Calculated properties

Nb2NClF6 (Pma2, #28) / r²SCAN+D4 / chain–chain binding energy E_bind 106 meV/Å
lead hexachloroplatinate (PbPtCl6) (R-3m, #166) / r²SCAN+rVV10 / chain–chain binding energy E_bind 106 meV/Å